Computed values

Calculations on a (110)-oriented tetragonal SiO2 surface [I-4] (18.8-Å-thick slab) with DFT (PBEsol) yield a conduction band minimum below the vacuum level of 4.33 eV. Measurements on SiO2 (amorphous) find an electron affinity of 0.9 eV (298 K).

Calculations on the (110) surface of HgTe [F-43m] (4.7 Å film) with SevenNet-0 (machine-learned potential) yield a surface energy γ of 0.04 J/m².